Calculated properties

Within r²SCAN+rVV10 and r²SCAN, Ba2ZnP2 (Cmc21) is found to have an elastic constant (C44) of 21.3 GPa, an elastic constant (C55) of 27.5 GPa and an elastic constant (C66) of 34.4 GPa.
ordered Cd0.25Zn0.75O (P3m1) was studied in r2SCAN, where its elastic constant (C11) equals 175 GPa, its elastic constant (C12) equals 109 GPa, its elastic constant (C13) equals 106 GPa, its elastic constant (C33) equals 220 GPa, its elastic constant (C44) equals 22.7 GPa and its elastic constant (C14) equals -1.5 GPa.